Calculated properties

When an O atom (bonded to 1 In, 1 Ga and 1 Zn; 2.90 Å from the defect) at an O vacancy holding two H (charge +2; as one H on metal and a hydroxyl; the missing O was bonded to 2 In and 2 Zn; nearest metals In at 2.0 Å, In at 2.2 Å, Zn at 2.2 Å, Zn at 2.3 Å and Ga at 3.4 Å) in low-density non-crystalline InGaZnO₄ (mass density 5.24 g/cm³) is calculated with r²SCAN (remark: not checked against measurements; a learned potential made the glass; without the cell's charged background, about 0.2 eV higher per unit of positive charge; with the core hole its sign may differ), the initial-state O 1s binding-energy shift (relative to its element's mean in the defect-free film) is 0.23 eV and the initial-state O 1s binding-energy shift (relative to the same atom without the defect) is 0.28 eV.
When tetragonal LaNi₂Sn₂ (P4/nmm) (r2SCAN structure) is calculated with LAK + Boltzmann transport with a constant mean free path (remark: the same calculation in r2SCAN missed its lab check), the apparent carrier density from the size of the mean Hall coefficient at 295 K is 6.90 ×10²² cm⁻³ and the Hall mobility at 295 K per nm of mean free path is 0.685 cm²/(V s).
We ran CCSD(T)//ωB97X-D3(BJ) on the gas-phase dissociation aniline → C6H6N (SMILES [NH]c1ccccc1) + H (remark: not checked against measurements) and found that its bond dissociation energy at 0 K is 3.88 eV.
We ran DD-RSH-CAM on a substitutional Ir impurity at the Zr site (Ir(Zr)) in ferroelectric orthorhombic ZrO₂ and found that its zero phonon line (electron capture at charge 0) is 3.32 eV, its relaxation energy (electron capture at charge 0) is 0.98 eV, its mean phonon energy (electron capture at charge 0) is 77 meV, its lower bound on the Huang Rhys factor (electron capture at charge 0) is 12.8, its classical barrier to nonradiative capture (electron capture at charge 0) is 1.38 eV and its emission peak if radiative (electron capture at charge 0) is 2.33 eV.